Simulation summary

crystal	space group	system	method	result
VRh	Cmmm, orthorhombic	-	TM	density of states within about 0.2 eV of the Fermi energy 0.773 states/eV per atom; average vF 2.677 10⁵ m/s
AgIrS2	R-3m, rhombohedral	-	PET-OMat-S (machine-learned potential)	bulk elastic modulus 96 GPa
In2AlGaPAs3	Cm, monoclinic	-	LDA	atomic volume 24.1 Å³ per atom
Y2CN2O2	P-3m1, trigonal	+2.25% shear deformation between [11-20] and [1-100]	HSE06	calculated minimum direct energy gap 5.205 eV